Simulation summary

According to DD-RSH-CAM, C replacing Zn in MgZn₃Se₄ (P-43m, No. 215) (alloy with an ordered atomic arrangement) has a C–Se nearest-neighbour bond length for charge -1 of 1.96 angstrom, a C off-site displacement, q = -1 of 1.57 angstrom, a C–Se nearest-neighbour bond length for charge -3 of 1.88 angstrom and a C off-site displacement, q = -3 of 2.39 angstrom.